Computed values

Within r2SCAN-D4/SMD//B3LYP-D4, the reaction of the WO₃ model cluster WO₂(OH)-OWO₂OH with HF₂⁻ and NH₄⁺ in water that breaks the W–O bond (3 extra explicit H2O, [preassociated etchant] = 1 M, via initial coordination of the entering group to the metal) (remark: this method missed its lab check; the vibrations don't confirm a saddle; includes the metal's uptake of water; the metal may hold too few waters; forms with a further bridge, which can be much lower, were left out) is found to have a ΔG(separated reactants → W-O cleavage TS3) at 25 °C of -56.7 kJ mol⁻¹.

Within r2SCAN-D4/SMD//B3LYP-D4, Si–Si bond cleavage by aqueous NH₂O⁻ at the (100)-like SiH₂-Si edge site of the H-terminated Si10 cage cluster (extra explicit waters: 3, etchant: 1 M, mechanism: associative) (remark: this method missed its lab check; no saddle was found, so a constrained structure stands in for it; in ωB97M-V/SMD it lies below a neighboring minimum, so is no barrier from that side) is found to have a free energy of the Si–O bond-forming transition state TS3 relative to the isolated reactants at 25 °C of 54.4 kJ mol⁻¹.